Simulation summary

Calculations on amorphous Si-H (30 at.% H, balance Si, density 1.919 g/cm³) with r2SCAN+rVV10 (remark: a learned potential made the glass) yield an isochoric specific heat capacity from harmonic phonons at 500 K of 1.01 J/(g K) and an isochoric specific heat capacity from harmonic phonons at 600 K of 1.06 J/(g K).